Computed values

ωB97M-V/SMD//B3LYP-D4 run on acid-hydrolytic rupture of the Si–N linkage of SiF3-NHSi(NH2)3 (a molecular model of silicon nitride) by H3O⁺ in aqueous media, 3 additional explicit H₂O, etchant at 1 mol L⁻¹, associative reaction path (remark: this method missed its lab check) finished: electronic energy of INT3 (adduct) relative to the separated reactants = -117.4 kJ mol⁻¹, electronic energy ΔE of transition state 4 (Si–N bond rupture) referenced to the free reactants = -105.8 kJ mol⁻¹, electronic energy of the product complex relative to the isolated reactants = -148.3 kJ mol⁻¹
ωB97M-V/SMD//B3LYP-D4 run on Si nitride Si-N scission by HF (SiF3-N(SiH3)2 cluster, aqueous phase), 1 explicit waters beyond the reactants, c(etchant) = 1 mol/L, associative (remark: this method missed its lab check) finished: electronic energy of INT3 (adduct) relative to the separated reactants = -86.4 kJ mol⁻¹, electronic energy of the product complex relative to the isolated reactants = -94.5 kJ mol⁻¹